| Formula | Space group | Case | Functional | Remark | Result |
|---|---|---|---|---|---|
| RuNi2Ga3 | P4/mmm, no. 123 | - | DFT-r2SCAN | - | lattice constant a 2.999 Å; lattice constant c 8.342 Å; density 9.461 g/cm³; mean distance to the nearest neighbour 2.525 Å; shortest distance between two atoms 2.497 Å |
| CaYRh4Ge4 | P4/mmm | - | DFT-r2SCAN | - | lattice constant a 4.128 Å; lattice constant c 10.34 Å |
| ZrTi2Al5 | I4/mmm, no. 139 | germanium substituting for aluminum (Ge_Al) (next to 8 Al and 4 Zr), substituted fraction x = 1/25 | DFT-r2SCAN | - | lattice constant a 3.996 Å; lattice constant c 16.64 Å; mean distance from the doped site to its 12 nearest neighbours 2.912 Å; change in volume per atom -0.023 % |
| CrAuF6 | R-3, no. 148 | - | DFT-r2SCAN | - | lattice constant a 4.981 Å; lattice constant c 13.97 Å |
| La2NiAl4Ge2 | I4/mmm, no. 139 | - | DFT-r2SCAN | - | lattice constant a 4.264 Å; lattice constant c 19.97 Å |
| CoCu | P3m1, no. 156 | - | DFT-PBEsol | - | lattice constant a 2.473 Å; lattice constant c 28.71 Å |
| Rh2B | Pnma | - | DFT-r2SCAN | - | lattice constant a 5.290 Å; lattice constant b 3.815 Å; lattice constant c 6.819 Å; density 10.46 g/cm³; mean distance to the nearest neighbour 2.080 Å; shortest distance between two atoms 2.080 Å |
| Au5Cu | - | film with its surfaces parallel to the (010) planes, ~8 Å thick ({11-20} of the parent hexagonal lattice) | DFT-PBEsol | - | lattice constant a 4.671 Å; lattice constant b 14.40 Å; mean distance to the nearest neighbour 2.649 Å; height between the outermost atoms 7.201 Å |
| YAl | Pm-3m, no. 221 | strontium substituting for yttrium (Sr_Y), substituted fraction x = 1/16 | DFT-r2SCAN | - | lattice constant a 3.616 Å; mean distance from the doped site to its 8 nearest neighbours 3.198 Å; change in volume per atom 1.463 % |
| Ba2Ag2SeTeF2 | P4mm | Bi substituting for Se, 1 in 4 | DFT-r2SCAN | - | lattice constant a 4.472 Å; lattice constant c 9.693 Å; mean distance from the doped site to its 4 nearest neighbours 2.853 Å; change in volume per atom 1.884 % |
| enargite-type copper selenophosphate | - | carbon substituting for selenium (C_Se) (site 2 of 3), substituted fraction x = 1/16 | DFT-r2SCAN | - | lattice constant a 7.507 Å; lattice constant b 6.646 Å; lattice constant c 6.299 Å; mean distance from the doped site to its 4 nearest neighbours 1.866 Å; change in volume per atom -3.711 % |
| Ba4Se2IBr | P2/m, no. 10 | - | DFT-r2SCAN | - | lattice constant a 8.172 Å; lattice constant b 4.710 Å; lattice constant c 8.345 Å |
| YSc4In3N8 | C2/m, no. 12 | carbon substituting for nitrogen (C_N) (next to 2 In, 2 Sc and 2 Y), substituted fraction x = 1/16 | DFT-r2SCAN | - | lattice constant a 21.47 Å; lattice constant b 3.276 Å; lattice constant c 5.643 Å; mean distance from the doped site to its 6 nearest neighbours 2.348 Å; change in volume per atom 0.733 % |
| Sr2Al3Sn | R-3m | Na substituting for Sr, 1 in 8 | DFT-r2SCAN | - | lattice constant a 5.779 Å; lattice constant c 15.21 Å; mean distance from the doped site to its 16 nearest neighbours 3.500 Å; change in volume per atom -1.136 % |
| Hf5Si3 | P6_3/mcm, no. 193 | ruthenium substituting for silicon (Ru_Si), substituted fraction x = 1/12 | DFT-r2SCAN | - | lattice constant a 7.860 Å; lattice constant c 5.516 Å; mean distance from the doped site to its 11 nearest neighbours 2.857 Å; change in volume per atom 0.506 % |
| BaSr2Fe2O6 | I4/mmm, no. 139 | - | DFT-r2SCAN | not the ground state | lattice constant a 3.916 Å; lattice constant c 20.72 Å; density 5.438 g/cm³; mean distance to the nearest neighbour 2.104 Å; shortest distance between two atoms 1.881 Å |